{"compound": "YInAlN3", "space_group": "P4mm", "system": "at 3 GPa", "method": "MACE-MPA-0 (machine-learned potential)", "mean atomic volume [Å^3/atom]": 12.3}
{"compound": "Au2Te2Se", "system": "sheet", "method": "DFT-PBEsol", "average distance from each atom to its closest neighbor [Å]": 2.716, "thickness excluding van der Waals radii [Å]": 6.290, "cell length a [Å]": 3.865, "average of the 6 shortest interatomic distances from the Au site [Å]": 2.730}
{"compound": "Mo6Al7", "space_group": "R-3m, No. 166", "system": "+0.8% uniaxial strain parallel to [11-20]", "method": "EAM (force field)", "E_strain [meV per atom]": 0.621, "longitudinal stress in uniaxial tension (+) or compression (−) [GPa]": 1.521}
{"compound": "WReSe4", "space_group": "P21/m, No. 11", "method": "rev-vdW-DF2", "enthalpy of formation [eV per atom]": -0.36}
{"compound": "MgZn2O3", "space_group": "P3m1, No. 156", "method": "DFT-PBEsol", "average electron effective mass [m_0]": 0.20}
{"compound": "AlSc4N5", "space_group": "R-3m", "method": "DFT-r2SCAN", "mean atomic volume [Å^3/atom]": 10.8}
{"compound": "In2GaSb3", "space_group": "Imm2, No. 44", "method": "DFT-PBEsol", "cell length a [Å]": 4.507, "lattice parameter b [Å]": 13.53, "unit-cell edge length c [Å]": 6.392, "density [g cm⁻³]": 5.662, "average distance from each atom to its closest neighbor [Å]": 2.707}
{"compound": "HgCdSe2", "space_group": "P3m1, No. 156", "system": "shear strain of +1.5% between the [1-100] and [0001] directions", "method": "DFT-PBEsol", "average distance from each atom to its closest neighbor [Å]": 2.646, "smallest first-neighbour distance of cadmium [Å]": 2.640, "distance from cadmium to the furthest atom in its first coordination sphere [Å]": 2.650}
{"compound": "Li2TaNbO6", "space_group": "C2", "system": "-0.75% biaxial strain in the (001) plane", "method": "DFT-PBE", "distance from tantalum to the furthest atom in its first coordination sphere [Å]": 2.050, "out-of-plane strain ε⊥ for the (001) orientation [%]": -0.383}
{"compound": "Al2SeS", "space_group": "P-6m2", "system": "-2.4% biaxial strain in the (0001) plane", "method": "DFT (LDA)", "mean atomic volume [Å^3/atom]": 21.5}
{"compound": "TiN", "system": "-4.5% biaxial strain parallel to (001)", "method": "MEAM (force field)", "E_strain [meV per atom]": 98.70, "average in-plane stress (tensile positive) [GPa]": -41.11}
{"compound": "Sn5Si3", "space_group": "P1, No. 1", "system": "-1.6% biaxial strain parallel to (001)", "method": "SevenNet-0 (machine-learned potential)", "mean atomic volume [Å^3/atom]": 27.0}
{"compound": "FeNiB2", "space_group": "Pmc21", "system": "-1.5% uniaxial strain along [100]", "method": "SevenNet-l3i5 (machine-learned potential)", "E_strain [meV per atom]": 1.009, "longitudinal stress in uniaxial tension (+) or compression (−) [GPa]": -2.615}
{"compound": "MgGeAs2", "space_group": "I-42d", "method": "WC", "calculated band gap [eV]": 0.52}
{"compound": "NaBeAs", "space_group": "P63/mmc, No. 194", "system": "initial space group P63mc", "method": "PET-MAD-S 1.6 (machine-learned potential)", "total-energy difference E − E_P63/mmc [meV per atom]": 0.00}
{"compound": "SnGeSi2O8", "space_group": "Imm2, No. 44", "system": "+2% biaxial (001) strain at constant perpendicular cell length", "method": "SevenNet-l3i5 (machine-learned potential)", "E_strain [meV per atom]": 8.864, "average in-plane stress (tensile positive) [GPa]": 6.988}